Na2GeO3 (Cmc2_1) / HSE06 / calculated minimum direct energy gap: 5.16 eV / calculated Eg^SOC: 4.92 eV
AgCuGa2Te2Se2 (C2) / HSE06 / calculated minimum direct energy gap: 1.19 eV
Sr3Hf2O7 (Ccce) / HSE06 / calculated minimum direct energy gap: 5.73 eV / calculated Eg^SOC: 5.69 eV
LuAlO3 (Pnma) / HSE06 / calculated minimum direct energy gap: 7.76 eV
Sr9Ge5 (P63/m) / HSE06 / calculated minimum direct energy gap: 0.35 eV
SnSe2 (I-42d) / HSE06 / calculated minimum direct energy gap: 2.00 eV / calculated Eg^SOC: 1.90 eV; vs experiment: SnSe2 (CdI2 type (C6), P-3m1): smallest direct gap 1.62 eV (direct transition, optical absorption); SnSe2 (P-3m1): band gap 1.02 eV
Na2Cr2O7 (P-1) / HSE06 / calculated minimum direct energy gap: 4.10 eV
wulfenite (PbMoO4) (I4_1/a) / HSE06 / calculated minimum direct energy gap: 4.12 eV / calculated Eg^SOC: 3.81 eV / D_calc: 6.70 g cm⁻³ / energy relative to competing phases: -75 meV per atom; vs experiment: density 6.92 g/cm³ (scheelite)
Bi2AsSe2 (C2/m) / HSE06 / calculated minimum direct energy gap: 0.54 eV
SrAl2Te4 (I422) / HSE06 / calculated minimum direct energy gap: 2.32 eV
ordered Mg0.75Cd0.25Se (P-43m) / HSE06 / calculated minimum direct energy gap: 3.03 eV / calculated Eg^SOC: 2.90 eV
Li3LuP2 (P-3m1) / HSE06 / calculated minimum direct energy gap: 2.01 eV / calculated Eg^SOC: 0.78 eV
Mg2InPN4 (Pmn2_1) / r2SCANh / calculated minimum direct energy gap: 3.15 eV / calculated Eg^SOC: 3.15 eV / D_calc: 4.40 g cm⁻³ / energy relative to competing phases: 8 meV per atom
Ga2HfO5 (Cmcm) / HSE06 / calculated minimum direct energy gap: 5.28 eV
Sb3AsTe3 (R3m) / HSE06 / calculated minimum direct energy gap: 0.08 eV / calculated Eg^SOC: 0.12 eV
Ba4CeMn3O12 (R-3m) / HSE06 / calculated minimum direct energy gap: 3.82 eV